Q: What does r²SCAN on HSE06 geometries give for In on Ga's site next to a vacancy of Ga in wurtzite GaN (P63mc) (charge -1, spin 1, about Cs symmetry, nucleus: Ga with 4 N at 1.92 to 1.95 Å, 1.93 Å from the atom with the most spin, mean of 2 alike) (remark: the sign means little, as η is near 1)?
A: The ⁶⁹Ga quadrupolar coupling constant CQ is -9.34 MHz.